DFT results

Q: What does PBEsol on HSE06 geometries give for a W_Al center in AlN (charge +2, spin 1/2, about Cs symmetry, nucleus: Al with 4 N at 1.86 to 1.94 Å, 3.08 Å from the atom with the most spin) (remark: the isotropic part lacks core polarization)?
A: The ²⁷Al isotropic hyperfine coupling constant is 46.2 MHz and the ²⁷Al dipolar hyperfine coupling b (A∥ = a_iso + 2b) is 2.30 MHz.

Task: estimate the PBEsol on HSE06 geometries result for Hf on Al's site next to interstitial H in θ-Al2O3 (C2/m) (charge -1, spin 1/2, on the Al site with 6 O at a mean 1.93 Å, about Cs symmetry, nucleus: Al with 6 O at 1.86 to 2.06 Å, 3.13 Å from the atom with the most spin, mean of 2 alike) (remark: the isotropic part lacks core polarization).
Answer: ²⁷Al isotropic hyperfine coupling constant 30.0 MHz and ²⁷Al dipolar hyperfine coupling b (A∥ = a_iso + 2b) 0.95 MHz